| crystal | space group | theory | volume [A^3/atom] |
|---|---|---|---|
| Pt3Rh2CuAl6 | Cmmm | vdW-DF-C09 | 14 |
| AgAl3As2Se2 | P-4m2 | DFT-r2SCAN | 24 |